Cr3GeN (space group P-421m) by GGA-PBEsol → formation energy -0.36 eV per atom
Ag<sub>7</sub>InP<sub>8</sub>O<sub>28</sub> (space group C2) by r²SCAN → density 4.73 g/cm³, energy above competing phases 22 meV/atom, cohesive energy 4.60 eV/atom
Ni2CoTi3(PO4)6 (space group R3) by r2SCAN+U → formation energy -2.52 eV per atom
double perovskite TaInCa<sub>2</sub>O<sub>6</sub>, (111) slab by r²SCAN → surface energy 1.39 J/m²
Au<sub>15</sub>Ag<sub>40</sub>Mo (space group P1) by r²SCAN → largest atomic moment 2.68 μB, magnetisation 0.00 T, size of the spin polarisation at Fermi level 0.00 %, lead of parallel spins over the best other order -7 meV per magnetic atom
NiMg<sub>8</sub>Cu<sub>15</sub>O<sub>32</sub> (space group C2/m) by r2SCAN+U (remark: the magnetic order is undecided) → largest atomic moment 0.98 μB, magnetisation 0.02 T, lead of parallel spins over the best other order 0.0 meV per magnetic atom
tetragonal platinum monoxide, point defect He<sub>i</sub> by r²SCAN → change of the cell's net moment with one He atom added 0.00 μB
B-phase vanadium dioxide by r2SCAN+U → formation energy -2.46 eV per atom; vs experimental value: VO2 (P21/c): formation enthalpy -172 kcal/mol (298 K)